Simulation summary

We ran B2GP-PLYP-D3(BJ)//ωB97X-D3(BJ) on gaseous YCl3(py) (name: trichloro(pyridine)yttrium) (remark: not checked against measurements) and found that its vertical ionization energy is 10.70 eV, its adiabatic ionization energy is 9.60 eV, its vertical electron affinity is 0.80 eV, its adiabatic electron affinity is 1.34 eV and its anion vertical detachment energy is 1.67 eV. When gaseous Cr(C6H6)(CO)2 (name: (benzene)dicarbonylchromium) is calculated with ωB97M-V//ωB97X-D3(BJ) (remark: not checked against measurements; a ground state's spin is unsure), the vertical ionization energy is 6.43 eV, the adiabatic ionization energy is 5.93 eV and the adiabatic electron affinity is 0.76 eV. We ran B2GP-PLYP-D3(BJ)//ωB97X-D3(BJ) on gaseous Mo(CO)5(py) (name: pentacarbonyl(pyridine)molybdenum) (remark: not checked against measurements) and found that its vertical ionization energy is 7.60 eV, its adiabatic ionization energy is 7.39 eV, its vertical electron affinity is 0.35 eV, its adiabatic electron affinity is 0.66 eV and its anion vertical detachment energy is 0.71 eV. When gaseous P(SiMe3)Cl2 (name: dichloro(trimethylsilyl)phosphine) is calculated with ωB97M-V//ωB97X-D3(BJ) (remark: not checked against measurements), the vertical ionization energy is 8.71 eV, the adiabatic ionization energy is 8.12 eV, the adiabatic electron affinity is 1.20 eV and the anion vertical detachment energy is 3.17 eV.